Simulation summary

The step edge parallel to [001] between (110) terraces of Rh [Fm-3m] (unreconstructed, one layer high, from the vicinal (650) surface with terraces 14.7 Å wide) was studied in RPBE on rescaled PBEsol geometries (remark: rough, as it depends on the slab's thickness; such dipoles came out smaller than the few measured ones), where its step dipole moment per repeat unit (positive when it reduces the work function) equals 0.009 D.
The step edge parallel to [1-10] between (110) terraces of Ir [Fm-3m] (unreconstructed, one layer high, from the vicinal (5 5 -1) surface with terraces 9.6 Å wide) was studied in r2SCAN+rVV10 on rescaled PBEsol geometries (remark: rough, as it depends on the slab's thickness; such dipoles came out smaller than the few measured ones), where its step dipole moment per repeat unit (positive when it reduces the work function) equals -0.057 D.